DFT results

formula  space group  theory  Re εr at 633 nm wavelength  absorptive part ε2 of the complex permittivity for 633 nm light
La3RhSn5  #189  r2SCAN meta-GGA  0.91  19
Zr6NiSn2  P-62m  r2SCAN meta-GGA  0.83  17
NiPtBi4  #10  r2SCAN+rVV10  -6.8  25
SrRhPtSi2  #119  r2SCAN meta-GGA  -4.2  12
Mg4AgIn3  P4/mmm  r2SCAN meta-GGA  -32  14
Ti4WGa3  #139  r2SCAN meta-GGA  8.8  28
MgCu  #221  r2SCAN meta-GGA  -20  27
YPdPtAl  #186  r2SCAN meta-GGA  -6.4  9.7